* α-cristobalite SiO2(101) with 4.9 single silanols per nm², reaction O-SiHCl2* + H2O → O-SiCl2(OH)* + H2 (co-reactant's ligand exchange; following O-H* + SiHCl3 → O-SiHCl2* + HCl; the grafted Si is bonded to one O of the surface), 1.63 nm² cell: transition-state theory on HSE06-D3(BJ)//r2SCAN+rVV10 with a ωB97M-V cluster correction (remark: r2SCAN+rVV10 missed its lab check on barriers) log10 of the rate constant (s⁻¹) for reaction from the adsorbed state at 300 °C -1.1, log10 of the rate constant (s⁻¹) for reaction from the adsorbed state at 400 °C 0.6